Calculated properties

ordered Sn0.5Ge0.5S (Pmn2_1) (shear strain of +1.5% between the [001] and [010] directions) was studied in HSE06@PBE, where its calculated smallest direct gap equals 1.566 eV.

NaScHf2O6 (I-42m) (at a pressure of 8 GPa) was studied in optB86b-vdW, where its calculated smallest direct gap equals 3.275 eV.